SiO2 glass, one Xe atom, at one cell's bottleneck, in a ring of 9 Si and 9 O atoms, centred 2.21 Å from the nearest atom of the undisturbed glass, closest contact Xe to O 2.81 Å / r²SCAN+rVV10 (remark: not checked against measurements; a learned potential made the glass) / overall permeation barrier along the optimal minimum-energy path (MEP) through the glass, referenced to the isolated gas species: 2.40 eV / ETS − E_min for diffusion (TS: highest point of the easiest path through the glass, min: lowest-energy site): 2.85 eV / ZPVE contribution to the permeation energy barrier: 0.02 eV